Simulation summary

Q: What does DFT-LDA give for Cs2GeS3 (space group C2/m, no. 12)?
A: The hole mass (harmonic mean over directions) is 1.402 m_e.

Q: What does HSE06 hybrid DFT give for gadolinium disilicate (space group C2/m, no. 12) (remark: doubtful)?
A: The hole mass (harmonic mean over directions) is 2.272 m_e.

Task: estimate the mTASK result for MgMn2O8 (space group P-3m1, no. 164) (remark: doubtful).
Answer: hole mass (harmonic mean over directions) 2.809 m_e

Q: What does WC give for calcium metatantalate (space group P4/mmm, no. 123) (remark: doubtful)?
A: The hole mass (harmonic mean over directions) is 1.470 m_e.

Task: estimate the r2SCAN meta-GGA result for Sr3Y2Ag2O5Se2 (space group I4/mmm, no. 139).
Answer: hole mass (harmonic mean over directions) 0.881 m_e

Q: What does r2SCAN meta-GGA give for Be2ZnCdSe4 (space group Pm, no. 6) (remark: doubtful)?
A: The hole mass (harmonic mean over directions) is 0.704 m_e.

Q: What does DFT (PBEsol) give for Cu2ZnI4 (space group I-42m, no. 121)?
A: The hole mass (harmonic mean over directions) is 0.531 m_e, the shear modulus (Hill average) is 12.87 GPa, the Young's modulus (Hill average) is 32.77 GPa, the elastic constant C11 is 34.40 GPa and the elastic constant C12 is 18.43 GPa.

Task: estimate the r²SCAN+D3(BJ)-ATM result for Sc2InAlGa2N6 (space group Pm, no. 6) (remark: doubtful).
Answer: hole mass (harmonic mean over directions) 0.697 m_e

Q: What does mBJ give for LiBeP (space group P4/nmm)?
A: The hole mass (harmonic mean over directions) is 0.408 m_e.

Task: estimate the r²SCAN+D3(BJ) result for Rb2HfIBr5 (space group I4mm).
Answer: hole mass (harmonic mean over directions) 0.880 m_e

Q: What does r²SCAN+D4 give for InAlS3 (space group R3m, no. 160) (remark: doubtful)?
A: The hole mass (harmonic mean over directions) is 0.840 m_e.

Q: What does mBEEF give for In3Al2P5 (space group I-4m2)?
A: The hole mass (harmonic mean over directions) is 0.290 m_e.